Calculations on BaB2C6 [P6/mmm] with r²SCAN yield an average volume per atom of 13.5 Å3/atom.

Calculations on orthorhombic ZnLi2GeO4 [Cmc2_1, orthorhombic] with r²SCAN yield a crystal density of 4.18 g cm⁻³ and a cohesion energy of 4.52 eV per atom.